CuInSe2 (P-4m2), +3% biaxial strain in the (001) plane, other dimensions held by rSCAN → calculated band gap 0.00 eV; vs experiment: unstrained CuInSe2 (phase not stated): band gap 0.98 eV (single crystal, 100 K, direct)
CsTlSnF$_{6}$ (P312, no. 149) by PBEsol (remark: without LO-TO splitting) → highest zone-center phonon 528 cm⁻¹
Zr$_{2}$Zn$_{2}$Ag$_{2}$InAl (P$\bar{4}$m2, no. 115) by PBEsol (remark: without LO-TO splitting) → highest zone-center phonon 234 cm⁻¹
Li$_{2}$BaGeO$_{4}$ (I$\bar{4}$2m, no. 121) by AFQMC → cohesive energy 4.952 eV/atom
CaPd$_{7}$ (Fm$\bar{3}$m, no. 225) by SevenNet-l3i5 (machine-learned potential) → longitudinal speed of sound in a polycrystal 4.431 km/s, transverse speed of sound in a polycrystal 2.022 km/s, elastic Debye temperature 267.3 K
MgRh$_{3}$B (P6$_{3}$/mmc, no. 194) by r2SCAN → formation energy -0.40 eV per atom
GaPSe$_{4}$ (P$\bar{4}$2c, no. 112) by HSE06+D3 → lattice constant a 6.088 Å, lattice constant c 9.289 Å, density 4.019 g/cm³, mean distance to the nearest neighbour 2.251 Å
V$_{2}$MoCr (F$\bar{4}$3m, no. 216), ε$_{biax}$ = +1.5% in the (001) plane by PET-OMat-S (machine-learned potential) → lowest optical phonon at the zone centre (negative if imaginary) 221.0 cm⁻¹
Mg$_{2}$ZnCdTe$_{4}$ (I$\bar{4}$, no. 82) by MACE-MPA-0 (machine-learned potential) → bulk modulus 36 GPa
CrPt$_{3}$ (Pm$\bar{3}$m, no. 221), constrained to the CrAu$_{3}$ lattice by HSE06 (remark: without LO-TO splitting) → highest zone-center phonon 142 cm⁻¹
CaGaAlSe$_{4}$ (Cmcm, no. 63) by r2SCAN → mean electronic relative permittivity 5.399, long-wavelength refractive index (mean over directions) 2.324
Sr$_{2}$AlSbO$_{6}$ (I4/m, no. 87) by r2SCAN → lowest optical phonon at the zone centre (negative if imaginary) 23.11 cm⁻¹
Al$_{2}$Ga$_{2}$NAs$_{3}$ (Pmm2, no. 25) by GFN1-xTB (tight binding) → volume 19.6 Å³ per atom
ThSeF$_{2}$ (Pmmn, no. 59), constrained to the ThSF$_{2}$ lattice by SevenNet-0+D3(BJ) (machine-learned potential) (remark: without LO-TO splitting) → highest zone-center phonon 404 cm⁻¹
wurtzite ZnO (P63mc), +4.5% shear strain between [0001] and [1-100] by SCAN+rVV10 → energy relative to the unstrained cell 2.448 meV/atom, shear stress 1.628 GPa
Ga$_{4}$BAs$_{3}$Sb$_{2}$ (R3m, no. 160) by PBEsol → bulk modulus 65 GPa
SnTe$_{2}$ (R$\bar{3}$m, no. 166) by rVV10 → calculated band gap 0.00 eV
TaV$_{2}$W$_{3}$C$_{3}$ (P3m1, no. 156) by PBEsol → lowest optical phonon at the zone centre (negative if imaginary) 58.07 cm⁻¹, resistivity from phonons at 300 K (in the basal plane) 14.01 μΩ cm, resistivity from phonons at 300 K (along c) 15.41 μΩ cm, electron-phonon coupling constant λ 0.321, electrons' mean free path at 300 K 8.197 nm
AuPd$_{2}$ (Immm, no. 71) by EAM (force field) → volume 15.5 Å³ per atom
CsRb$_{2}$I$_{3}$ (P$\bar{3}$m1, no. 164) by N12 → lowest optical phonon at the zone centre (negative if imaginary) 33.48 cm⁻¹, mean electronic relative permittivity 2.688, long-wavelength refractive index (mean over directions) 1.639, birefringence (extraordinary less ordinary index) 0.003
ZnAlAsS (R3m, no. 160) by MACE-MPA-0 (machine-learned potential) (remark: without LO-TO splitting) → highest zone-center phonon 381 cm⁻¹
cubic spinel CdIn$_{2}$O$_{4}$, ε$_{biax}$ = +1.2% in the (111) plane by DD-RSH-CAM → calculated band gap 3.56 eV
Co2HfGa (P4/mmm) by HSE06 → density of states within about 0.2 eV of the Fermi level 0.323 states/eV per atom, mean Fermi velocity 5.027 10⁵ m/s
Ag$_{2}$HgSnSe$_{4}$ (I$\bar{4}$2m, no. 121) by LDA → elastic constant C44 21.72 GPa, highest zone-centre vibration of the computed cell 223.1 cm⁻¹, Poisson's ratio (Hill average) 0.386, longitudinal speed of sound in a polycrystal 3.444 km/s, transverse speed of sound in a polycrystal 1.484 km/s, elastic Debye temperature 167.2 K
LaInS2 (P63/mmc) by PBEsol → electron effective mass 0.66 electron masses
orthorhombic tridymite (SiO$_{2}$) (C222$_{1}$, no. 20), uniaxial strain ε = -0.8% along [100] by HSE06 → longest distance from Si to its first shell of neighbours 1.610 Å, mean transverse strain -0.157 %
Pt4Se3S (I-42m) by r2SCAN → highest zone-centre vibration of the computed cell 378.5 cm⁻¹, energy of mixing from PtS and PtSe in the P42/mmc structure 14.79 meV/atom
CdCu$_{2}$Zn$_{4}$ (I4/mmm, no. 139) by HSE06 (remark: doubtful: it includes the strain energy of another functional's geometry) → formation energy 0.02 eV per atom
Al$_{2}$PtPd (P4/mmm, no. 123), constrained to the Mg$_{2}$PtPd lattice by PBEsol → mean distance to the nearest neighbour 2.724 Å, mean distance from the Al site to its 12 nearest neighbours 2.814 Å
LiYPdSi (F$\bar{4}$3m, no. 216) by HSE06 → volume 16.6 Å³ per atom
MgHf$_{2}$C (P6$_{3}$/mmc, no. 194) by WC → density of states within about 0.2 eV of the Fermi level 0.658 states/eV per atom
Al2Ga2P3As (Fmm2) by MACE-MPA-0 (machine-learned potential) → highest zone-centre vibration of the computed cell 410.3 cm⁻¹